Simulation summary

Compound, Symmetry, System, Theory, Remark, Result
Pt2Al3, "P-3m1, no. 164", "free-standing 1.18 nm diameter [2-1-10] nanowire, wire stoichiometry Al17Pt12, 29 atoms in the 1D unit cell", RPBE on rescaled r2SCAN geometries, this method missed its lab check on elements' work functions; partly reconstructed from the ideal cut, work function Φ 4.14 eV
"association of [WO3(OH)]⁻ with C3H6O3 in aqueous solution, yielding [WO2(C3H4O3)(OH)(H2O)]⁻", -, "ligand, in any protonation state: L-lactate", ωB97M-V/SMD//B3LYP-D4 with 12 explicit outer waters, "not checked against measurements, and ωB97M-V/SMD's mean absolute error on binding constants is 2.5 log units", log K at 25 °C 10.2; ΔG° of reaction at 25 °C -58.5 kJ mol⁻¹
"loss of one H atom from adsorbed CH3CH2I to the Ru(0001) surface, leaving CH2CH2I* and H*, at a PF3 precoverage of 2.9 per nm²", -, simulation cell of 1.02 nm² in the surface plane, harmonic transition-state theory on r2SCAN+rVV10//rev-vdW-DF2, the same calculation in rev-vdW-DF2 missed its lab check on clean surfaces' barriers, log10 of the rate constant of the forward reaction in s⁻¹ at 200 °C 4.4; log10 of the rate constant of the forward reaction in s⁻¹ at 300 °C 5.7; log10 of the rate constant of the forward reaction in s⁻¹ at 400 °C 6.7
lateral Ar diffusion within the coincidence-lattice interface of Rh(111) on Ti-terminated TiN(111), -, "near-coincidence 16:13 cell, rotated through 13.9°, TiN layer under -0.4% and -0.4% in-plane strain", RPBE, the same calculation in r2SCAN missed its lab check; an idealized interface, "ΔE_seg (reference: most stable solute site in bulk Rh, negative = segregation favored) -0.82 eV"
"Ta-doped β-Ga2O3 (C2/m, 4.17% of Ga sites substituted, 1.6×10²¹ cm⁻³)", -, "periodically repeated neutral dopants, site with 6 O neighbors and point symmetry m, r2SCAN lattice constants of the pristine host, no SOC", TASK on r2SCAN geometries, "not checked against measurements; dopant states pin the Fermi level, so the carrier count is an estimate", rigid-band E_F − E_CBM of the pure host at equal electron concentration 1.088 eV; DOS(E_F) of the pristine host under equivalent rigid-band electron doping 2e+21 per eV per cm³
monoclinic hafnia, "P2_1/c, no. 14", "defect pair of a substitutional barium impurity at the hafnium site and a substitutional niobium impurity at the hafnium site, charge state 0, total spin 1/2, approximate point group C1", HSE06 hybrid DFT, this charge is never the stable one, combined contribution of all barium atoms to the net spin magnetisation 0.02 electrons; combined contribution of all hafnium atoms to the net spin magnetisation -0.03 electrons; combined contribution of all niobium atoms to the net spin magnetisation 0.00 electrons; combined contribution of all oxygen atoms to the net spin magnetisation 1.01 electrons
(101) surface of α-cristobalite SiO2 with 4.9 Q³ silanols/nm², -, "band of the Si-O stretch of O bonded to Hf and Si (mixed with the C-C stretch of CH3 bonded to C; one mode per cell) at the reacting site after the step O-H* + Hf(NEt2)4 → O-Hf(NEt2)3* + HNEt2, lateral cell size 1.6 nm²", rev-vdW-DF2, the product may have lower forms, average length of the stretching bonds 1.604 angstrom
"initially bare α-MoO3(010), after adsorbing 3.1 HCl per nm²", -, 1.29 nm² cell, r2SCAN+rVV10, "a rebuilt layer, which a real surface needn't reach; the slab may be too thin", "mean Bader charge before the modification, lifted surface O bonded to 2 H of the added atoms -0.96 e; mean net Bader charge after modification, lifted surface O atoms bonded to 2 added H atoms -1.20 e; ⟨d(O–Mo)⟩ before modification (unbroken back bonds, lifted surface O bound to 2 added H) 1.750 angstrom; avg. O–Mo backbond length, post-modification (intact bonds only, raised surface O with 2 added H attached) 2.184 angstrom"
"MoCl5(ads) → MoCl4(ads) + Cl(ads) on MoSi2(112) (tetragonal, Si termination, I precoverage 5.6 nm⁻²)", -, simulation cell of 1.24 nm² in the surface plane, rev-vdW-DF2, "this method puts whole depositions too far uphill; the surface itself rearranges; the layer rearranges into a higher form than its reference, and a lower one may exist; the search may have missed a lower arrangement of the layer", reaction energy with each species adsorbed separately -0.11 eV
gas-phase insertion reaction of SiF2 with ScBr3 giving Sc(SiBrF2)Br2, -, -, PBE0-D3(BJ) on a saddle from the learned potential OrbMol-v2, not checked against measurements; DFT didn't confirm this saddle, "zero-point-exclusive TS energy relative to the reactants at infinite separation (S = 0 path, elementary step 2 of 2) -86.9 kJ mol⁻¹"
the aqueous cleavage of the Si-N bond of Si(NH2)2(OH)-N(SiH3)2 (a cluster model of silicon nitride) by HF2⁻ with NH4⁺, -, "3 further explicit waters, etchant at 1 mol/L, its parts already together, associative path", PBE0-D3(BJ)/SMD//B3LYP-D4, this method missed its lab check, Gibbs free energy of the product complex relative to the separated reactants at 25 °C -50.9 kJ mol⁻¹
amorphous indium zinc oxide with an atomic In:Zn ratio of 1:5, -, "O atom (bonded to 4 Zn; 2.60 Å from the defect) at interstitial H (charge -1; as a hydroxyl; nearest metals Zn at 2.4 Å, Zn at 2.4 Å, Zn at 2.5 Å, Zn at 2.6 Å and Zn at 2.6 Å)", LAK on r2SCAN geometries, "such values missed their lab check; a learned potential made the glass; it may ionize in a larger cell; metals trap two of the electrons, and in HSE06 such forms are almost never as stable as charge +1; includes a lasting rearrangement of the glass", C_Q(¹⁷O) 2.44 MHz
otherwise hydrogen-terminated Si(110) surface, -, "band of the bend of SiH bonded to three Si (2 modes per cell) at the reacting site after the step SiH3* → SiH* + H2(g) (at two bonded surface atoms (Ge-SiH3 and Ge-H)), lateral cell size 1.3 nm²", rev-vdW-DF2, not checked against measurements; the product may have lower forms, surface-normal component of the infrared intensity per cell 1.3 km/mol
amorphous gallium zinc oxide with an atomic Ga:Zn ratio of 1:1, -, "O atom (of a hydroxyl; neighbours Ga at 1.89 Å (which has 4 O), Ga at 1.92 Å (4 O); H at 0.982 Å; 0.98 Å from the defect) at interstitial H (charge +1; as a hydroxyl; nearest metals Ga at 2.4 Å, Ga at 2.5 Å, Ga at 2.6 Å, Zn at 2.9 Å and Zn at 3.1 Å)", LAK on r2SCAN geometries, such values missed their lab check; a learned potential made the glass; includes a lasting rearrangement of the glass, C_Q(¹⁷O) 6.91 MHz; electric field gradient asymmetry parameter 0.79
"bare Si0.5Ge0.5(100), with buckled dimers (p(2×2))", -, "etch step (*Ge)(*GeF)(*Si)SiF → the surface without it + SiF2(g) (SiF2 leaving, with its neighbour's F; once the site has reacted with 1 F2), 1.22 nm² cell", r2SCAN+rVV10, "for the first to leave a perfect terrace; its k-points omit Γ, so the gap may be too wide; one random arrangement of the alloy", "highest occupied eigenvalue of the reacted slab, referenced to the vacuum level, with no gas-phase products present -4.99 eV; lowest unoccupied energy level of the slab relative to vacuum after the reaction step and removal of any gaseous product -4.51 eV"
"O-vacancy defect with 2 added H near the interface of amorphous HfO2 on amorphous SiO2, model 2", -, distance from interface 1 into the amorphous HfO2: 1.0 Å, HISS, one site in one model; a metastable level in HSE06; the passivant doesn't stay bonded at the defect; a nearby site is lower; a lower state of another sort isn't counted; the same calculation in HSE06 missed its lab check, thermodynamic charge-state transition energy (+4/+3) measured from the valence band top of amorphous HfO2 4.67 eV